Calculated properties

Calculations on the (110) surface of HfTiGe2Si2 [F222] (6.5 Å film) with DFT-PBEsol yield a mean distance to the nearest neighbour of 2.502 Å, a distance between the film's outermost nuclei of 6.072 Å and a shortest distance between two atoms of 2.424 Å. With DFT-PBE, we obtain for the (11-20) surface plane of MoP [P-6m2, hexagonal] (slab thickness = 8.1 Å) a mean distance to the nearest neighbour of 2.422 Å, a distance between the film's outermost nuclei of 6.752 Å and a shortest distance between two atoms of 2.390 Å. Calculations on the (10-10) surface of ThRhGa [P-62m] (18.4 Å film) with DFT-r2SCAN yield a mean distance to the nearest neighbour of 2.750 Å, a distance between the film's outermost nuclei of 17.15 Å and a shortest distance between two atoms of 2.612 Å. Calculations on the (010) surface plane of Li2HfO3 [C2/c, monoclinic] (slab thickness = 4.5 Å) with DFT-PBEsol yield a mean distance to the nearest neighbour of 2.025 Å, a distance between the film's outermost nuclei of 3.207 Å and a shortest distance between two atoms of 1.942 Å. With DFT-PBEsol, we obtain for the (11-20) surface of wurtzite MgO [P63mc] (6.6 Å film) a mean distance to the nearest neighbour of 1.922 Å, a distance between the film's outermost nuclei of 4.916 Å and a shortest distance between two atoms of 1.902 Å. Calculations on the (101) surface of Zr2Al [I4/mcm] (8.5 Å film) with DFT-PBE yield a mean distance to the nearest neighbour of 2.816 Å, a distance between the film's outermost nuclei of 6.781 Å and a shortest distance between two atoms of 2.692 Å. Calculations on the (100) surface plane of KNa2AsO4 [I-42m, tetragonal] (slab thickness = 11.5 Å) with DFT-r2SCAN yield a mean distance to the nearest neighbour of 1.958 Å, a distance between the film's outermost nuclei of 10.34 Å and a shortest distance between two atoms of 1.673 Å. With DFT-PBEsol, we obtain for the (10-11) surface plane of Cu4Al [R-3m, rhombohedral] (slab thickness = 6.8 Å) a mean distance to the nearest neighbour of 2.455 Å, a distance between the film's outermost nuclei of 5.677 Å and a shortest distance between two atoms of 2.442 Å.